Compound; Symmetry; System; Method; Result
monoclinic SrCaVMoO₆; P2₁; -; r2SCAN+U; "shear elastic modulus 91 GPa; modulus of elasticity in tension 232 GPa"
rhombohedral GeAs₄; R-3m; -; r2SCAN meta-GGA; "charge-current spin polarization Pj (majority spin positive) 0.00 %; minimum plasma frequency over all directions 10.75 eV; largest principal plasma frequency 10.96 eV; ρλ 6.4 10⁻¹⁶ Ω m²; resistivity × electron MFP, best axis 6.3 10⁻¹⁶ Ω m²; highest ρλ among the transport axes 6.5 10⁻¹⁶ Ω m²"
tetragonal TaWSi₄; P4/mmm; -; r2SCAN+rVV10; magnetic moment per atom 0.00 μB per atom
HfSn(BO3)2; P-1; -; r2SCAN meta-GGA; ΔEf -2.65 eV/atom
YNiAl2; Cmcm; spin-orbit: if heavy; r2SCAN meta-GGA; "electrical resistivity due to phonon scattering at room temperature in the direction of highest conductivity (r²SCAN plus any spin-orbit coupling correction) 12.34 μΩ·cm; resistivity anisotropy ρ_max/ρ_min (r2SCAN, with any spin-orbit correction) 2.28; phonon contribution to the resistivity at 77 K from Ziman's formula with the r2SCAN functional and any spin-orbit coupling (SOC) correction 2.52 μΩ·cm; r2SCAN phonon-limited temperature coefficient of resistivity α at room temperature with any correction for spin-orbit coupling 0.378 % per K; electron Drude lifetime τD at room temperature from r2SCAN, with spin–orbit correction if any 16.3 fs; Drude plasma energy at the r2SCAN level, with any correction for the spin-orbit interaction 3.94 eV"
rhombohedral PbGeSe₂; R3m; (10-17)-oriented surface; r2SCAN+rVV10; surface energy σ 0.40 J m-2
Li4Cu2NbVS8; P-4m2; -; HSE06 hybrid DFT; magnetic moment per atom 0.00 μB per atom
hexagonal CuRhO₂; P6₃/mmc; -; r2SCAN+U; "a-axis lattice thermal conductivity κ_lat at room temperature (r2SCAN+U, phonon BTE) 76.32 W/m·K; κ_lat,b (300 K, BTE, r²SCAN+U) 76.32 W/m·K; κph ∥ c (300 K, BTE, r2SCAN with Hubbard U) 64.07 W/m·K; lattice thermal conductivity along the most conductive direction at room temperature (BTE, r2SCAN+U) 76.32 W/m·K; thermal-conductivity-weighted median phonon mean free path Λ50 at room temperature (Boltzmann transport, r2SCAN with Hubbard U) 103.3 nm; r2SCAN+U BTE mean phonon thermal conductivity at room temperature neglecting phonon-isotope scattering 75.11 W/m·K"
orthorhombic NaCaTa₂O₆; Pmn2₁; -; r2SCAN meta-GGA; ΔEf -3.02 eV/atom
GaSi2AsTe6; R3; -; r2SCAN+rVV10; "density ρ 5.50 g cm⁻³; energy relative to competing phases 25 meV per atom; E_coh 3.20 eV/atom"
Si41C39; P-4; -; HSE06 hybrid DFT; computed energy band gap 1.82 eV
hexagonal hafnium nitride (HfN); P6₃/mmc; -; r2SCAN meta-GGA; "ΔR between polarizations at 633 nm 10 points; mean interband contribution to Im ε between 800 and 2500 nm 52.9; average 700–1350 nm optical absorption per particle volume for a small spherical nanoparticle in water 2.6 μm² per μm³; average 400–700 nm optical absorption per particle volume for a small spherical nanoparticle in water 46.0 μm² per μm³"